First-principles data

formula; case; theory; remark; average P–As bond length (4 bonds of the defect P, 64-site supercell, single k-point) [Å]
GaAs; P_Ga center, Td configuration in charge state +1; HSE06 at r²SCAN's lattice; the cell may be too small; 2.436